{"compound": "hydroxylated bixbyite In2O3(111), with 3.4 bridging OH per nm²", "system": "reaction O-H* + InMe2(dmp) → O-InMe2* + NMe2Pr (first ligand exchange; dmp = 3-dimethylaminopropyl), 1.78 nm² cell", "method": "r²SCAN+rVV10", "ΔZPE‡ (transition state minus adsorbed state) [eV]": -0.09, "zero-point vibrational contribution to the energy of the activated complex, relative to the separated reactants [eV]": -0.10, "zero-point energy correction to the reaction energy from the separated reactants to the separated products [eV]": 0.03}
{"compound": "bare RuAl(110)", "system": "C atom (bonded to H and 2 C, and to Ru of the surface; one of 4 alike) of intact adsorbed MgCp2, coverage 1.00 per nm²", "method": "RPBE ΔSCF on r²SCAN+rVV10 geometries", "remark": "its lab check passed, but had no case like this; partly dissociated, with a bond stretched by over 18%; at best metastable, as a reacted form is lower", "C 1s binding energy (referenced to the Fermi level, calibrated to one measured line) [eV]": 283.96}
{"compound": "amorphous Si2N2O terminated with 1.7 NH2, 3.4 OH and 3.4 NH groups per nm²", "system": "etch step (*NH)(*O)SiF2 + HF(g) + HF(g) → (*NH)SiF3 + *OH + HF(g) (HF breaking the Si-O back bond, with a second HF as the proton's relay; once the site has reacted with 1 HF), at the Si that loses its 1.62 Å bond, starting from F at 1.58 and 1.60 Å, O at 1.62 Å and N at 1.68 Å, 1.18 nm² surface cell", "method": "r²SCAN+rVV10", "remark": "one patch of a glass that a learned potential made; one site of one small amorphous model; the surface is metastable, as it has a lower form", "position of the slab's highest filled level prior to reaction, with the vacuum level set to zero [eV]": -5.51, "vacuum-referenced lowest unoccupied eigenvalue of the slab prior to the step [eV]": -1.11}
{"compound": "gas-phase ion-pair formation e⁻ + NbO(OH)(OiPr)2 → NbO(OiPr)2⁺ + OH⁻ + e⁻", "method": "ωB97M-V//ωB97X-D3(BJ)", "remark": "not checked against measurements", "thermodynamic threshold (T = 0 K) [eV]": 10.29}
{"compound": "cubic Y2O3", "space_group": "Ia-3, cubic", "system": "Ge–vacancy complex (Ge_Y–V_Y), charge state -1, total spin 1/2, Y sites with CN = 6 (avg. Y–O 2.28 Å) and CN = 6 (avg. 2.28 Å), point group ≈ C1", "method": "PBEsol on HSE06 geometries", "remark": "this charge is never the stable one", "total spin population on the Ge atoms [electrons]": 0.00, "total spin population on the O atoms [electrons]": 1.02, "total spin population on the Y atoms [electrons]": -0.02}
{"compound": "adsorbed Hf(NH2)Br2 on Hf/N-terminated HfN(100)", "method": "optB88-vdW//rev-vdW-DF2", "remark": "the same calculation in rev-vdW-DF2 missed its lab check", "ΔE_form (ref. Hf(s), HBr(g), NH3(g), H2(g)) [eV]": -6.31}
{"compound": "α-Al2O3", "system": "Zn–Zn complex (Zn_Al–Zn_Al), charge +1, spin 3/2, about C1 symmetry, nucleus: O with 3 Al at 1.85 to 1.97 Å and 1 Zn at 2.07 Å, 2.69 Å from the atom with the most spin", "method": "DD-PBE0 on HSE06 geometries", "remark": "the ground state is unsure", "¹⁷O A_iso [MHz]": -10.1, "electron–nuclear dipolar coupling constant T for ¹⁷O (A∥ = A_iso + 2T) [MHz]": -11.9, "¹⁷O CQ [MHz]": -4.16, "Voronoi spin population of the atom [electrons]": 0.212}
{"compound": "substitutional Cl at the O site in a-InGaZnO with In:Ga:Zn = 1:3:6", "system": "O site, original bond lengths 1.83 Å (Ga), 2.04 Å (Zn), 2.13 Å (In)", "method": "HISS", "remark": "a learned potential made the glass; not checked against measurements; one site in one model", "Fermi level, counted upwards from the conduction band minimum, at which the ion takes two electrons and parts into a neutral O vacancy and a distant ion (charge +1) [eV]": 0.39}
{"compound": "adsorbate-free β-Ga2O3(010)", "system": "ligand transfer O* + COF2 → O-COF* + F*, which hands F to a top Ga atom (originally bonded to 3 O), 1.37 nm² supercell", "method": "r²SCAN+rVV10", "remark": "the surface is metastable, as it has a lower form", "new fluorine–gallium bond length in the product [Å]": 1.86, "new carbon–oxygen bond length in the product [Å]": 1.26}
{"compound": "post-reactive complex in the gas-phase reaction of Hf(CH3O)4 with CH3SH to give Hf(CH3O)3(CH3S) and CH3OH", "system": "spin-zero state", "method": "PBE0-D3(BJ)//ωB97X-D3(BJ)", "remark": "not checked against measurements", "298 K enthalpy referenced to the isolated reactants [kJ/mol]": -13.7}
{"compound": "a single N adatom on bare InAs(110)", "method": "r²SCAN+rVV10", "remark": "this method missed its lab check on barriers; the adatom is metastable, as it's lower once it enters or rearranges the surface; it may sink or react before it hops", "lowest-barrier direction's hop activation energy [eV]": 1.071}
{"compound": "the reaction AlHCl2* → AlCl2* + H* on Al-terminated Ni2Al3(10-11)", "method": "harmonic transition-state theory on r²SCAN+rVV10//rev-vdW-DF2", "remark": "the same calculation in rev-vdW-DF2 missed its lab check on barriers", "log10 k_fwd (s⁻¹) at 200 °C": 7.3, "log10 k_fwd (s⁻¹) at 300 °C": 8.3, "log10 k_fwd (s⁻¹) at 400 °C": 9.0, "log10 of the reverse rate constant in s⁻¹ at 300 °C, per site at unit coverages": 10.2, "common logarithm of the reaction probability per molecule striking the surface from the gas at 300 °C": 0.0}
{"compound": "the gas-phase protolysis NbCp(CO)4 + CH3OH → Nb(CH3O)(CO)4 + CpH", "method": "ωB97X-D3(BJ)", "ΔS_rxn at 298 K and 1 bar [J/(mol K)]": 14.1, "ZPE contribution to the enthalpy of reaction [kJ/mol]": -3.9}
{"compound": "amorphous In-Ga-O with In:Ga = 2:1", "system": "In atom (neighbours O at 1.99, 2.04, 2.08 and 2.14 Å; nearest metal Ga at 3.19 Å; 2.4 Å from the defect) at an O vacancy (charge +2; the missing O was bonded to 2 In and 1 Ga; nearest metals Ga at 2.1 Å, In at 2.3 Å, In at 2.4 Å, In at 3.4 Å and In at 3.6 Å)", "method": "DFT (r2SCAN)", "remark": "such values missed their lab check, which had only other elements; a learned potential made the glass", "¹¹⁵In quadrupolar coupling constant C_Q [MHz]": 337, "electric field gradient asymmetry parameter": 0.72}
{"compound": "amorphous Ga-Zn-O with Ga:Zn = 5:1", "system": "O atom (bonded to 2 Ga and 1 Zn; 2.37 Å from the defect) at interstitial H (charge -1; as H on metal; nearest metals Zn at 1.7 Å, Ga at 1.7 Å, Zn at 2.5 Å, Ga at 2.9 Å and Ga at 3.1 Å)", "method": "LAK on r²SCAN geometries", "remark": "such values missed their lab check; a learned potential made the glass; usually not the lowest form at this charge", "¹⁷O NMR quadrupolar coupling parameter C_Q [MHz]": 5.43}
{"compound": "the reaction Rh(acac)(cod)(g) → Rh(s) + Hacac(g) + 4 C2H2(g) + 3/2 H2(g)", "system": "Hacac: acetylacetone (enol), acac: acetylacetonate, cod: 1,5-cyclooctadiene", "method": "optB88-vdW//rev-vdW-DF2", "remark": "this method missed its lab check, putting depositions too far uphill", "electronic reaction energy ΔEr [eV]": 9.61, "Gibbs free energy change at 200 °C for gaseous reactants and products each at 1 bar [eV]": 4.45, "Gibbs free energy change at 300 °C for gaseous reactants and products each at 1 bar [eV]": 3.54, "Gibbs free energy change at 400 °C for gaseous reactants and products each at 1 bar [eV]": 2.62}
{"compound": "the aqueous cleavage of the Ti-O bond of Ti(OH)3-OSi(OH)3 (a cluster model of a silicate of Ti) by acid hydrolysis with H3O⁺", "system": "3 further explicit waters, etchant at 1 mol/L, hydrolysis", "method": "r²SCAN-D4/SMD//B3LYP-D4", "remark": "this method missed its lab check; the change with temperature is unreliable; the metal has fewer neighbors than in many solids, so may react far more easily than its film; the metal may hold too few waters; ωB97M-V's barriers on metals are below measured ones; forms with a further bridge, which can be much lower, were left out", "decadic logarithm of the Eyring–Polanyi rate per bond in s⁻¹ at 80 °C with etchant at 1 mol dm⁻³": 6.4, "decadic logarithm of the Eyring–Polanyi rate per bond in s⁻¹ at 160 °C with etchant at 1 mol dm⁻³": 5.5}
{"compound": "conversion of adsorbed Si2H6 to adsorbed SiH3SiH2 plus adsorbed hydrogen on Ir(211) covered beforehand by 1.6 hfac per nm²", "system": "1.82 nm² cell, hfac: hexafluoroacetylacetonate", "method": "harmonic transition-state theory on r²SCAN+rVV10//rev-vdW-DF2", "remark": "the same calculation in rev-vdW-DF2 missed its lab check on clean surfaces' barriers; a bond is so stretched that an adsorbate may be little more than its pieces", "log10 of the reverse rate constant in s⁻¹ at 300 °C, per site at unit coverages": -15.6}
{"compound": "monoclinic ZrO2", "system": "Cl–Sc complex (Cl_O–Sc_Zr), charge +2, on the O site with 3 Zr at 2.05 to 2.16 Å, atom: Sc with 6 O at 2.00 to 2.34 Å and 1 Cl at 2.45 Å, part of the defect", "method": "PBEsol ΔSCF on r²SCAN geometries", "remark": "such values missed their lab check, which had only other elements", "Sc 2p binding energy minus that of scandium substituting for zirconium in charge state -1 [eV]": 0.52}
{"compound": "interstitial carbon close to the interface of SiO2 with the (1-100) face of 4H-SiC", "system": "in amorphous SiO2, 1.0 Å from interface 2, coordinated by 1 C and 3 Si in charge state +2 and by 1 C and 2 Si in charge state -2", "method": "hybrid DFT (HSE06)", "remark": "one site in one model; a metastable level; includes a wider rearrangement of the stack; the defect moves or rebonds away from this site; not converged with the cell's size; this method missed its lab check; includes rebonding", "Franck–Condon level for +1 → 0 above the valence band top of 4H-SiC [eV]": 2.58, "structural relaxation energy after vertical charging, q = +1 to q = 0 [eV]": 2.57, "ΔQ (+1/0) [amu^½ Å]": 14.3}
{"compound": "N2H4(ads) on clean Pd(111)", "system": "associative (non-dissociative) adsorption at 0.95 nm⁻²", "method": "vdW-DF2", "shortest bond from adsorbate N to surface Pd [Å]": 2.21}
{"compound": "step CH3N(CH2)CH2* → CH2NCH2* + CH3* on the (001) surface of η2-CuAl (b < c < a) with Al/Cu termination", "method": "r²SCAN+rVV10//rev-vdW-DF2", "remark": "not checked against measurements", "ΔEr (each adsorbed species calculated separately) [eV]": -0.19}
{"compound": "Nd-doped polar orthorhombic ZrO2 (Pca2₁) with Nd on 6.25% of cation sites and charge-compensating vacancies on 1.56% of O sites", "system": "(001) epitaxial film, -2% biaxial strain, alloy modeled by one Zr30Nd2O63 SQS, polarization reversal of 32 formula units along the lowest path found without constraints", "method": "DFT (r2SCAN)", "remark": "not checked against measurements", "energy barrier for polarization reversal [meV per formula unit]": 32.4}
{"compound": "non-crystalline Ta3N5", "system": "reaction Ta-N + H2S → Ta-SH + H-N of one molecule with one Ta-N bond, for a single typical 2.09 Å bond, target Ta 5-fold coordinated by N, leaving N 4-fold by Ta at 97°, 99° and 148° to the bond", "method": "PBE0-D3(BJ) on r²SCAN+rVV10 geometries", "remark": "not checked against measurements; a learned potential made the glass; other bonds change too; the search is unsure in glasses with a metal", "energy of the pre-reaction complex relative to the gas-phase molecule and the bare glass [eV]": 1.15}